Calculated properties

1. tetragonal GaFe6Ta in P4/mmm, No. 123, +3% axial strain in the [001] direction: TM net spin moment 1.45 μB per atom
2. Y2Au6Al in C2/m: MACE-MPA-0 (machine-learned potential) G_H 15.14 GPa, aggregate Young's modulus Y (VRH) 43.16 GPa, Voigt-Reuss-Hill Poisson ratio ν_VRH 0.425, speed of sound (longitudinal, polycrystalline) 3.052 km s⁻¹, transverse acoustic velocity v_T in polycrystalline form 1.104 km s⁻¹, θ_D from elastic constants 136.2 K